When vacant O site near the boundary between non-crystalline HfO2 and non-crystalline InGaZnO4 (0.1 Å deep in the a-InGaZnO4 layer measured from interface 2, bonded to 2 Hf, 1 In and 1 Zn) is calculated with TASK (remark: one site in one model; shallow levels aren't counted; a nearby site is lower; a lower state of another sort isn't counted; a lower structure may be missing), the lowest-formation-energy charge state across the whole amorphous InGaZnO4 band gap is 2 e.
When tetrakis(dimethylamido)hafnium adsorbed on a full inhibitor layer of trichloro(propyl)silane (bound by Si(nPr)Cl3 → SiC3H7Cl2* + Cl*; 2.0 per nm²) on Cu (111), bare (in-plane cell area 1.48 nm²) is calculated with r2SCAN+rVV10 (remark: not checked against measurements), the molecular adsorption energy (negative if bound) is -0.74 eV.